Computed values

With HSE06 on r2SCAN geometries, we obtain for a Ga atom (bonded to 4 O; 3.35 Å from the defect) at interstitial H (charge +1; as a hydroxyl; nearest metals Ga at 2.4 Å, Zn at 2.5 Å, Zn at 2.7 Å, Zn at 2.7 Å and Zn at 3.2 Å) in a-InGaZnO$_{4}$ at a low density of 4.75 g/cm³ (remark: such values missed their lab check; a learned potential made the glass) a ⁷¹Ga NMR quadrupolar coupling parameter C_Q of 28.6 MHz.